- ScInGaAlAs4 [Pm]: r2SCAN highest zone-centre vibration of the computed cell 340.8 cm⁻¹, energy of mixing from In2GaAlAs4 and Sc2GaAlAs4 in the Amm2 structure 2.045 meV/atom
- Ag<sub>2</sub>Al(001) slab [No. 15], 6.9 Å film: EAM (force field) surface energy 0.96 J/m2
- Zn4S2SeTe [Pm], P substituting for S (site 1 of 2), under -2.4% of biaxial strain in the (001) plane ({10-10} on the underlying hexagonal axes), 1 in 8: HSE06 calculated widest gap near the Fermi level 1.878 eV, calculated gap between filled and empty levels 0.000 eV
- TaNbSi [No. 69], zirconium incorporated on the tantalum sublattice, 1 in 12: HSE06 density of states within about 0.4 eV of the Fermi level 0.466 states/eV per atom
- Pt<sub>2</sub>Ag<sub>3</sub>(001) slab [No. 139], 10.3 Å film: WC density of states within about 0.2 eV of the Fermi level 0.515 states/eV per atom
- CaAg<sub>2</sub> [No. 74], zirconium incorporated on the calcium sublattice, 1 in 8: HSE06 density of states within about 0.4 eV of the Fermi level 0.461 states/eV per atom
- Pt<sub>3</sub>PdSe<sub>8</sub> [No. 166], ultrathin sheet, 1 layer: rVV10 formation energy -0.19 eV/atom
- Ni<sub>6</sub>Cu<sub>3</sub>Sn<sub>2</sub>Sb(10-10) slab [No. 164], 10.8 Å film: r2SCAN mean distance to the nearest neighbour 2.465 Å, distance between the film's outermost nuclei 9.538 Å, shortest distance between two atoms 2.362 Å